Calculated properties

Cu2O in Pn-3m, #224, P substituting for Cu / HSE06 / highest stable charge state: 1 e / minimum stable charge q_min: -2 e
gas-phase protolysis Ni(tmeda)Cl2 + CH3OH → Ni(tmeda)(CH3O)Cl + HCl, tmeda: tetramethylethylenediamine / r²SCAN-D4//ωB97X-D3(BJ) (remark: the same calculation in ωB97M-V missed its lab check on transition metals' reaction enthalpies) / ΔH_rxn at 298 K: 95.9 kJ mol⁻¹
amorphous Si3N4 with surface densities of 4.3 NH2 and 4.3 NH per nm², bis(ethylcyclopentadienyl)ruthenium adsorbed on a full inhibitor layer of butanoic acid (bound by nPrCOOH + NH2* → C4H7O2* + NH3; 4.3 per nm²), less one molecule per cell,, in-plane cell area 1.16 nm² / HSE06-D3(BJ)//r²SCAN+rVV10 (remark: not checked against measurements; one patch of a glass that a learned potential made; the slab has a lower form) / non-dissociative adsorption energy (negative if bound): -0.77 eV
methylated a-SiO2 slab modeling SiOCH, bearing 2.8 Si-CH3 groups and 1.4 OH groups per nm², reaction Hthd → thd* + H* (by O-H scission, opening one of the surface's Si-O bonds; Hthd = 2,2,6,6-tetramethyl-3,5-heptanedione (enol)), lateral cell area 1.45 nm², under 10 Pa of gas / transition-state theory on HSE06-D3(BJ)//r²SCAN+rVV10 (remark: r2SCAN+rVV10 missed its lab check on sticking probabilities; one patch of a glass that a learned potential made; the slab may have a lower form; with estimated vibrations) / log k (base 10, k in s⁻¹) for the surface reaction from the adsorbed state at 250 °C: -4.7
w-Al0.67Sc0.33N:Ga with Ga at 8.33% of cation sites, single-domain, fully relaxed Al28Sc16Ga4N48 supercell, one special quasi-random structure / PBEsol (remark: not checked against measurements) / piezoelectric modulus e33: 2.58 C/m² / piezoelectric modulus e31: -0.75 C/m² / piezoelectric modulus e15: -0.26 C/m² / effective piezoelectric stress coefficient e31,f of a clamped film: -2.53 C/m²
theta-Al2O3, N substituting for O, ground-state structure at each charge state q / HSE06 (remark: not checked against measurements) / lowest principal value of the elastic dipole tensor for q = -1, E_F = E_VBM (positive = expansive): 3.2 eV / elastic dipole tensor, middle principal component, q = -1, E_F at VBM, positive if the defect expands the lattice: 4.5 eV / P_1 in the -1 charge state for E_F = E_v (elastic dipole principal values ordered P_1 ≥ P_2 ≥ P_3, positive for dilatation of the crystal): 5.5 eV
Si-terminated TaSi2(10-12) with one Ta atom 1.2 Å below the surface replaced by Mg, off-site relaxation of Mg / rev-vdW-DF2 (remark: this method missed its lab check on pure metals) / E_f(Mg_Ta) with respect to solid Mg and Ta: 0.81 eV / segregation energy relative to the equivalent site 4.2 Å below the surface (negative if this site is favored): -1.95 eV
amorphous InGaZnO4 of low density (5.53 g/cm³), In atom (with a share of the trapped electrons; neighbours O at 2.11 and 2.26 Å; nearest metal Ga at 2.91 Å; 2.31 Å from the defect) at an O vacancy holding one H (charge -1; as H on metal; the missing O was bonded to 1 In, 1 Ga and 2 Zn; nearest metals Zn at 1.9 Å, Ga at 1.9 Å, In at 2.3 Å, Zn at 2.4 Å and Ga at 3.5 Å) / HSE06 ΔSCF on r²SCAN geometries (remark: not checked against measurements; a learned potential made the glass; it may ionize in a larger cell; metals trap two of the electrons, and in HSE06 such forms are almost never as stable as charge +1; without the cell's charged background, about 0.2 eV higher per unit of positive charge) / XPS chemical shift ΔE_b of the In 3d level relative to its mean in the defect-free film: -0.55 eV
Σ3 (111)[1-10] symmetric tilt grain boundary in fcc Cu, stretched perpendicular to the GB plane at 0 K, in-plane lattice parameters fixed, bicrystal of 12 sites, 2.5 Å minimum width, GBs 12 Å apart, energy cutoff of 450 eV, strain measured from the undoped bicrystal length, tension taken as positive / r2SCAN / σ_n at ε = 0%: -1.2 GPa / σ_n at ε = 3%: 7.1 GPa / σ_n at ε = 6%: 13.2 GPa / σ_n at ε = 9%: 17.5 GPa / σ_n at ε = 12%: 20.6 GPa / σ_n at ε = 15%: 22.9 GPa
hydrogenated amorphous silicon carbonitride (SiCN:H) with 39% H (modelled as Si36N22C28H54), reaction Si-N + H2 → Si-H + H-N of one molecule with one Si-N bond, at one 1.78 Å bond picked as typical, with the attacked Si bonded to 3 N and 1 C, and the leaving N to 3 Si at angles of 120° and 125° to the bond, in the product / r²SCAN+rVV10 (remark: the glass is a bond-switching model) / distance between the attacked Si and the leaving N: 2.94 angstrom / distance between the attacked Si and the attacking H of the molecule: 1.45 angstrom / distance between the attacking H of the molecule and the transferred H: 1.78 angstrom / leaving N–transferred H separation: 1.02 angstrom
gaseous SO2I2⁺, doublet, in loosely held pieces, cation of: diiododioxosulfur / ωB97X-D3(BJ) / Hirshfeld spin population per O atom: 0.00 / lowest Hirshfeld spin population among the iodine atoms: 0.47 / maximum Hirshfeld net spin (α − β) at any one iodine centre: 0.52
bare NiAl(110) surface, I atom (in I3Ti; bonded to Ti, and to Ni of the surface) of reacted TiI4 (split into I3Ti (on Ni) and I (on Al and Ni)), at a coverage of 1.08/nm² / r²SCAN on r²SCAN+rVV10 geometries (remark: other products may be lower) / ground-state Bader charge of I: -0.44 e / Q_Bader of I (final state, incl. core-hole charge): -0.02 e / adsorbate Bader electron gain in the core-hole state (overstates charge transfer): 0.75
antipolar orthorhombic (Pbca) HfO2 with Ce on 12.5% of the cation sites, with the dopants clustered on neighbouring sites, variable-cell relaxation to zero stress, Hf28Ce4O64 supercell / LDA (remark: not checked against measurements) / relative energy with respect to the ferroelectric Pca2_1 phase: -12.5 meV per formula unit
amorphous indium gallium zinc oxide with an atomic ratio of In:Ga:Zn = 3:1:2, O atom (bonded to 2 In, 1 Ga and 1 Zn; to 2 In and 1 Ga without the defect; 3.72 Å from the defect) at interstitial H (charge +1; as a hydroxyl; nearest metals Zn at 2.3 Å, Zn at 2.3 Å, Zn at 2.5 Å, In at 2.6 Å and In at 2.7 Å) / HSE06 on r²SCAN geometries (remark: such values missed their lab check; a learned potential made the glass) / ¹⁷O quadrupolar coupling constant C_Q: 3.71 MHz
Ge(001)-(2×1):H surface, apart from the reacting sites, reaction GeH4(g) → GeH3* + H* (dissociative adsorption; GeH3 goes to the Ge atom and H to the Sn atom) at the two atoms of one dimer (bare Ge and bare Sn), in-plane supercell area 2.56 nm² / HSE06-D3(BJ)//r²SCAN+rVV10 with a ωB97M-V cluster correction (remark: r2SCAN+rVV10 missed its lab check on barriers; other bonds change too; the product isn't quite the equation's) / activation energy for the back reaction: 1.03 eV
one Pt atom on free-standing monolayer 1T-SnS2 with one S vacancy in the upper face, at its deepest site / r²SCAN+rVV10 / z (mid-plane of the sheet = 0): -0.65 angstrom / q_Bader(Pt): -0.34 e / Hirshfeld magnetic moment of Pt: 0.00 Bohr magnetons / total magnetisation: 0 Bohr magnetons / minimum Pt–S distance: 2.48 angstrom / minimum Pt–Sn distance: 2.52 angstrom
the reaction [RuCl2(CO)3]2(g) → 2 Ru(s) + 3 C(s) + 3 CO2(g) + 2 Cl2(g) / RPBE//rev-vdW-DF2 (remark: this method missed its lab check, putting depositions too far uphill) / E_elec(products) − E_elec(reactants): 2.49 eV / free energy of reaction, ΔG_r, at 200 °C and a partial pressure of 1 bar for each gas: 0.23 eV / free energy of reaction, ΔG_r, at 300 °C and a partial pressure of 1 bar for each gas: -0.21 eV / free energy of reaction, ΔG_r, at 400 °C and a partial pressure of 1 bar for each gas: -0.65 eV
CH3NC(CH3)NCH2 adsorbate on Ru(10-15) / detailed balance with unit sticking on optB88-vdW//rev-vdW-DF2 (remark: the same calculation in rev-vdW-DF2 missed its lab check on binding energies) / log10 of the desorption rate constant in s⁻¹ at 200 °C: -20.1 / log10 of the desorption rate constant in s⁻¹ at 300 °C: -13.4 / log10 of the desorption rate constant in s⁻¹ at 400 °C: -8.6
bare NiSi(010), in the setting Pnma, whose b is the shortest axis, surface Si atom (bonded to 4 Ni and Si, and to F of the adsorbate; 0.1 Å above the adsorbate-free surface's top heavy atom; one of 2 alike) beside reacted MoF6 (split into F4Mo (on Ni and Si) and 2 × F (on Si)), coverage 0.89 per nm² / r²SCAN+rVV10 (remark: the thin slab distorts; the surface is metastable, as it has a lower form; other products may be lower) / smallest bond length d(Si–Ni): 2.30 angstrom / maximum bond distance r_max(Si–Ni): 2.42 angstrom / length of the Si–Si bond: 2.47 angstrom / r(Si_surf–F_ads): 1.60 angstrom
SiMe3(NMe2) adsorbed on bare rutile SnO2(110), adsorbed as the whole molecule, 0.78 per square nanometre / r²SCAN+rVV10 (remark: at best metastable, as a reacted form is lower in r2SCAN+rVV10) / substrate deformation energy E_def,sub: 0.56 eV / deformation energy of the adsorbate: 0.55 eV / interaction energy of the strained adsorbate and surface in the distortion/interaction analysis: -2.93 eV / nonlocal dispersion contribution to the adsorption energy: -0.66 eV
SiC in P63mc, #186, interstitial H at the C core of the Frank partial of vacancy type, polytype 4H, Burgers vector b = 1/4[0001], line sense ⟨11-20⟩, fault lying in (0001), best core structure located, defects 12.3 Å apart along the core / HSE06 on r²SCAN geometries (remark: the same calculation in r2SCAN missed its lab check in Si) / dislocation binding energy for a Fermi level 0.74 eV above the valence band maximum, positive if attractive: 2.15 eV / dislocation binding energy for a Fermi level 2.27 eV above the valence band maximum, positive if attractive: 1.90 eV
wurtzite AlN, Ir substituting for Al, charge state +2 / PBEsol (remark: from a small supercell, whose images affect the defect strongly) / shortest Ir–N distance around Ir (×3): 1.92 angstrom / Ir–N bond-stretching force constant (3 nearest N neighbours): 16.2 eV/Å² / distance between Ir and its 4th closest N neighbour: 2.03 angstrom / spring constant along the line from iridium to the 4th closest nitrogen atom: 9.2 eV/Å²
AlN, layered hexagonal, buckling suppressed by constraint, Gd dopant on 33.3% of cation sites, 0% biaxial strain relative to the wurtzite phase's (0001) plane, one Al32Gd16N48 SQS cell / PBEsol (remark: the same calculation in HSE06 missed its lab check; 4f levels left out) / theoretical VBM–CBM gap (counting any defect levels): 1.40 eV
Ta3N5 in Cmcm, La on Ta's site, on the 8f site with 6 N neighbours at a mean 2.09 Å, with chemical potentials relative to the elements of -2.82 eV for La and -1.68 eV for Ta / r²SCAN with HSE06 band edges (remark: not checked against measurements) / energy of formation for net charge +4 with the electron chemical potential at the VBM: 1.23 eV / energy of formation for net charge +3 with the electron chemical potential at the VBM: 2.38 eV / energy of formation for net charge +2 with the electron chemical potential at the VBM: 3.54 eV / energy of formation for net charge 0 with the electron chemical potential at the VBM: 3.93 eV / energy of formation for net charge -1 with the electron chemical potential at the VBM: 5.79 eV / energy of formation for net charge -2 with the electron chemical potential at the VBM: 6.59 eV
the gas-phase reaction Ta(NEt)Me3 → Ta(NEt)Me2 + Me / CCSD(T)//PBE0-D3(BJ) / bond dissociation enthalpy, ΔH_298: 336.4 kJ mol⁻¹
amorphous indium gallium zinc oxide with an atomic ratio of In:Ga:Zn = 3:1:1, O atom (bonded to 3 In and 1 Zn; 3.25 Å from the defect) at an O vacancy holding two H (charge +2; as one H on metal and a hydroxyl; the missing O was bonded to 3 In and 1 Ga; nearest metals Ga at 1.7 Å, In at 2.3 Å, In at 2.6 Å, In at 2.9 Å and In at 3.3 Å) / r2SCAN (remark: not checked against measurements; a learned potential made the glass; without the cell's charged background, about 0.2 eV higher per unit of positive charge; with the core hole its sign may differ) / O 1s XPS binding energy shift (initial-state approximation) referenced to the mean of all O sites in the defect-free film: -0.16 eV / defect-induced initial-state shift in the O 1s binding energy of the same atom: 0.16 eV
reaction RhF(NH2)(g) + e⁻ → RhF(g) + NH2⁻(g) / B2GP-PLYP-D3(BJ)//ωB97X-D3(BJ) (remark: not checked against measurements; a ground state's spin is unsure) / thermodynamic energy threshold E_thr at 0 K: 2.12 eV
anatase (TiO2), Cu substituting for Ti, charge +2, spin 5/2, about Cs symmetry, nucleus: Cu with 6 O at 1.93 to 2.01 Å, part of the defect and with the most spin / PBEsol on HSE06 geometries (remark: a lower, rearranged state exists) / net spin within the atom's Voronoi cell: 0.955 electrons
aqueous cleavage of the Si-N bond of Si(OH)3-NHSiH3 (a cluster model of silicon nitride) by water (helped by NH4⁺), with 3 extra explicit water molecules and 1 M etchant, via an associative route / PBE0-D3(BJ)/SMD//B3LYP-D4 (remark: this method missed its lab check; the change with temperature is unreliable; ωB97M-V's Si-N barriers are far below those from measured etch rates) / log10 of the pseudo-first-order Eyring rate constant per bond in s⁻¹ at 80 °C and 1 mol/L etchant: 1.2
rutile-type TiO2–SnO2 superlattice with (110) interfaces, alternating 2 and 1 cation layers, stress-free, space group P2/m / r²SCAN+rVV10 (remark: not checked against measurements; the rutile cell can't hold a distortion that may lower it) / normalized projection of the VBM onto O atoms: 0.99 / titanium character of the conduction-band-edge states: 0.93 / oxygen character of the conduction-band-edge states: 0.06
electron-induced heterolytic dissociation Ir(CO)3(NO) → Ir(CO)3⁻ + NO⁺ in the gas phase / PBE0-D3(BJ)//ωB97X-D3(BJ) (remark: not checked against measurements) / thermodynamic energy threshold E_thr at 0 K: 9.02 eV
gas-phase dissociative ionization e⁻ + Al(nPr)Cl2 → Al(nPr)Cl⁺ + Cl + 2 e⁻ / CCSD(T)//ωB97X-D3(BJ) (remark: not checked against measurements) / thermodynamic energy threshold E_thr at 0 K: 11.69 eV